Calculated properties

* PrCd3 (2 1 1) in Fm-3m, #225: DFT (PBEsol) surface energy γ 0.96 J/m2
* CsRbSc6In6(NO2)2F40 in Pm, #6: r2SCAN meta-GGA G-modulus 29 GPa, Young's modulus (Y) 72 GPa
* Li4SeO5 in C2/c: the RPA on the volume (on r²SCAN's orbitals) V_0 (RPA) 9.55 Å³/atom
* InTiN2 in P3: r2SCAN meta-GGA formation energy -0.97 eV atom⁻¹
* MoMn3AlAs4 in Cm: r²SCAN+rVV10 calculated density 6.08 g cm⁻³, signed distance to the hull of all other phases (positive above) 80 meV/atom, cohesive energy of the solid 3.97 eV atom⁻¹, DOS at the Fermi level 0.36 per eV per atom
* SrCuCoF7 in C2/c, #15: r²SCAN+U cell volume per atom 13.8 Å³/atom
* InRuO4 in P21212, #18: r2SCAN meta-GGA formation energy -1.34 eV atom⁻¹
* ZrTiO3 in P21, #4: r²SCAN+U highest magnetic moment on any atom 0.44 μ_B, μ_0M_s 0.00 T
* YMo2N3 in P2/m, #10: r2SCAN meta-GGA calculated density 6.94 g cm⁻³, signed distance to the hull of all other phases (positive above) 286 meV/atom, cohesive energy of the solid 5.73 eV atom⁻¹, DOS at the Fermi level 0.28 per eV per atom
* MoCuGeP3 in P3m1, #156: r²SCAN+rVV10 calculated density 5.29 g cm⁻³, signed distance to the hull of all other phases (positive above) 78 meV/atom, cohesive energy of the solid 4.40 eV atom⁻¹, DOS at the Fermi level 0.17 per eV per atom
* ScNbV4In2 in P4/mmm: r2SCAN meta-GGA bulk modulus 104 GPa
* ZnNiSb2O5 in P21/c, #14: r²SCAN+U+rVV10 calculated density 5.11 g cm⁻³, signed distance to the hull of all other phases (positive above) 120 meV/atom
* YSnVS5 in P21/m, #11: r²SCAN+rVV10 calculated lowest direct bandgap 0.34 eV
* Cd4MnFe4Al6S20 in I-42m, #121: r2SCAN meta-GGA (remark: the magnetic order is undecided) highest magnetic moment on any atom 4.05 μ_B, μ_0M_s 0.08 T, energy by which FM order is favored over the best competing order -461 meV per magnetic atom
* breithauptite (NiSb), (10-12) surface, no spin: r2SCAN meta-GGA workfunction 4.77 eV
* VGaSi2 in P4/nmm, #129: r2SCAN meta-GGA cell volume per atom 13.9 Å³/atom
* ThCuAsSe in P21/c, #14: HSEsol formation energy -1.24 eV atom⁻¹
* SrCu3O4 in P4/mmm: r²SCAN+U formation energy -1.37 eV atom⁻¹
* Ti2Co3CuIn2 in Pn-3m, #224: r2SCAN meta-GGA highest magnetic moment on any atom 1.48 μ_B, μ_0M_s 0.00 T, magnitude of the spin polarization at the Fermi level 0.00 %, energy by which FM order is favored over the best competing order -27 meV per magnetic atom
* PtVSbS6 in P2/m: r²SCAN+rVV10 cell volume per atom 20.5 Å³/atom
* GaSe in P42/ncm, #138: r²SCAN+rVV10 total magnetic moment per atom 0.00 μB per atom
* Ag3VO4 in P212121, #19: HSEsol calculated lowest direct bandgap 2.89 eV, calculated density 6.12 g cm⁻³, signed distance to the hull of all other phases (positive above) 50 meV/atom
* CuInTe2 in Pna21: r²SCAN+rVV10 calculated density 6.04 g cm⁻³, cohesive energy of the solid 3.27 eV atom⁻¹ [observed: CuInTe2 (I-42d): cohesive energy 2.78 eV per atom (heat of atomization); CuInTe2 (chalcopyrite, I-42d): density 6.1 g/cm³]
* Cs2Cu3SbF11 in Cm: r²SCAN+U cell volume per atom 16.7 Å³/atom